## α-cristobalite SiO2(101) slab bearing 4.9 single silanols (≡Si-OH) per square nanometer of surface, band of the O-H stretch of weakly hydrogen-bonded OH bonded to Hf and Si (one mode per cell) at the reacting site after the step O-HfCl3* + H2Se → O-HfCl2(SeH)* + HCl (earlier: HfCl4 binds at O-H and loses Cl as HCl), 1.6 nm² surface cell
HSE06-D3(BJ) results
remark: such values missed their lab check in r2SCAN+rVV10; the product may have lower forms
ω_harm: 3677 1/cm

## baddeleyite-type HfO2, silicon–tungsten defect pair (Si_Hf–W_Hf), charge +1, C1 symmetry, local vibrational mode: the 2nd highest of 2, mainly a stretch of O-Si
DFT (r2SCAN) results
remark: its lab check passed, but had no case like this
harmonic vibrational wavenumber: 871 1/cm
harmonic wavenumber for ²⁸Si → ³⁰Si isotopic substitution at the Si atom of the defect: 864 1/cm
¹⁸O-labelled mode wavenumber in the harmonic approximation (label replacing one ¹⁶O at 1.66 Å from the Si of the defect): 844 1/cm